DFT results

When an O atom (bonded to 1 In and 2 Ga; 2.74 Å from the defect) at an O vacancy (charge 0; the missing O was bonded to 2 In and 1 Ga; nearest metals Ga at 1.2 Å, In at 1.8 Å, In at 2.6 Å, Ga at 3.3 Å and Zn at 3.6 Å) in low-density a-InGaZnO4 (ρ = 5.53 g/cm³) is calculated with r2SCAN (remark: such values missed their lab check; a learned potential made the glass), the ¹⁷O QCC (C_Q) is 5.02 MHz and the asymmetry parameter η of the electric field gradient tensor is 0.53.